DFT results

According to optB86b-vdW, PdInSn in #131 has an average volume per atom of 22.4 A^3/atom.
At the WC level, CMo2 in #164 (biaxial ε_∥ = +1.5%, (10-10) plane) shows an average volume per atom of 12.6 A^3/atom.
At the GFN1-xTB (tight binding) level, SnGeSi4 in #119 shows a VRH shear modulus G of 32.62 GPa, a Young's modulus (Voigt–Reuss–Hill average) of 85.97 GPa, a C11 of 129.8 GPa, a C12 of 43.84 GPa, a C13 of 63.12 GPa and a C33 of 108.0 GPa.
According to GLLB-SC, HgZn2Te3 in #156 has a CBM effective mass of 0.05 m0.
At the PET-OMAD-S (machine-learned potential) level, CdIn4P4S in #160 shows a lowest ω_opt(Γ) (< 0 if imaginary) of 35.68 cm⁻¹, a κ_l,avg (300 K) of 21.98 W m-1 K-1, an in-plane (⊥ c) lattice thermal conductivity at 300 K of 24.23 W m-1 K-1 and an average lattice thermal conductivity of the isotopically pure crystal at 300 K of 22.47 W m-1 K-1.
At the WC level, GeHfO4 in #14 (remark: doubtful: it includes the strain energy of another functional's geometry) shows a formation energy of -2.57 eV atom⁻¹.
According to LDA, Al2Ga3N3O3 in #25 has an average volume per atom of 11.6 A^3/atom.
According to r2SCAN+SOC, BaNi2P2 in #139 (at 4.5 GPa) has an average volume per atom of 17.5 A^3/atom.
According to PET-MAD-S 1.6 (machine-learned potential), CaRh2InSi in #107 (at 5 GPa) has a lowest ω_opt(Γ) (< 0 if imaginary) of 127.0 cm⁻¹.
At the r2SCAN level, Y2MnNi3Ge4 in #21 (remark: doubtful: a missing or small moment may come from starting with too little spin, or none) shows an average volume per atom of 15.9 A^3/atom.
According to r2SCAN, InGa5As6 in P31m (+3% uniaxial strain along [11-20]) has a lowest ω_opt(Γ) (< 0 if imaginary) of 55.70 cm⁻¹.
At the PBEsol level, MnAl (manganese aluminum) in #221 (biaxial ε_∥ = +2%, (111) plane) shows a net magnetic moment μ of 0.93 μB per atom.